Calculated properties

1. SrIrGe2 (space group Cmcm): r2SCAN meta-GGA unscreened plasma energy of free electrons 4.47 eV, least unscreened plasma energy over polarisations 3.07 eV, lowest plasmon 14.68 eV, plasmonic quality −ε1/ε2 at 633 nm 0.19, sunlight absorbed by an opaque piece 43 %, daylight through a 10 nm film 36 %
2. YIr₅Si₂ (space group Immm): r2SCAN meta-GGA unscreened plasma energy of free electrons 4.61 eV, least unscreened plasma energy over polarisations 3.95 eV, lowest plasmon 21.14 eV, plasmonic quality −ε1/ε2 at 633 nm 0.02, sunlight absorbed by an opaque piece 40 %, daylight through a 10 nm film 23 %
3. Ca₂PdZn₄Ga₃ (space group P-4m2): r2SCAN meta-GGA unscreened plasma energy of free electrons 5.28 eV, least unscreened plasma energy over polarisations 4.07 eV, lowest plasmon 12.78 eV, plasmonic quality −ε1/ε2 at 633 nm 0.51, sunlight absorbed by an opaque piece 32 %, daylight through a 10 nm film 27 %
4. V2WRh5 (space group Pbam): r2SCAN meta-GGA unscreened plasma energy of free electrons 4.45 eV, least unscreened plasma energy over polarisations 3.91 eV, lowest plasmon 10.02 eV, plasmonic quality −ε1/ε2 at 633 nm 0.20, sunlight absorbed by an opaque piece 29 %, daylight through a 10 nm film 10 %
5. InTi₄S₈ (space group R-3m): r2SCAN meta-GGA unscreened plasma energy of free electrons 1.96 eV, least unscreened plasma energy over polarisations 0.98 eV, lowest plasmon 7.44 eV, sunlight absorbed by an opaque piece 63 %, daylight through a 10 nm film 44 %, width of hyperbolic range 0.05 eV
6. Mg₁₅Sn (space group P-6m2): r2SCAN meta-GGA unscreened plasma energy of free electrons 5.43 eV, lowest plasmon 11.26 eV, plasmonic quality −ε1/ε2 at 633 nm 2.4, sunlight absorbed by an opaque piece 12 %, daylight through a 10 nm film 21 %, width of hyperbolic range 0.00 eV
7. Sc₆Ir₅Cu (space group Immm): r2SCAN meta-GGA unscreened plasma energy of free electrons 3.83 eV, least unscreened plasma energy over polarisations 3.12 eV, lowest plasmon 12.82 eV, plasmonic quality −ε1/ε2 at 633 nm 0.57, sunlight absorbed by an opaque piece 39 %, daylight through a 10 nm film 40 %
8. CaCu₄P₃ (space group P4/mmm): r2SCAN meta-GGA unscreened plasma energy of free electrons 4.20 eV, least unscreened plasma energy over polarisations 4.11 eV, lowest plasmon 17.92 eV, sunlight absorbed by an opaque piece 56 %, daylight through a 10 nm film 43 %, width of hyperbolic range 0.00 eV
9. Mo2Al8Si (space group C2/m): r2SCAN meta-GGA unscreened plasma energy of free electrons 3.06 eV, least unscreened plasma energy over polarisations 2.63 eV, lowest plasmon 17.97 eV, sunlight absorbed by an opaque piece 48 %, daylight through a 10 nm film 18 %, width of hyperbolic range 0.00 eV
10. La₂NiBeI (space group P-6m2): r²SCAN+rVV10 unscreened plasma energy of free electrons 2.47 eV, least unscreened plasma energy over polarisations 0.48 eV, lowest plasmon 7.73 eV, sunlight absorbed by an opaque piece 48 %, daylight through a 10 nm film 36 %, width of hyperbolic range 0.01 eV
11. Ca₈In (space group I4/mmm): r2SCAN meta-GGA unscreened plasma energy of free electrons 2.98 eV, least unscreened plasma energy over polarisations 2.89 eV, lowest plasmon 9.16 eV, plasmonic quality −ε1/ε2 at 633 nm 1.4, sunlight absorbed by an opaque piece 32 %, daylight through a 10 nm film 55 %
12. Hf₄AuZn (space group P4/mmm): r2SCAN meta-GGA unscreened plasma energy of free electrons 3.43 eV, least unscreened plasma energy over polarisations 2.79 eV, lowest plasmon 15.73 eV, sunlight absorbed by an opaque piece 45 %, daylight through a 10 nm film 22 %, width of hyperbolic range 0.00 eV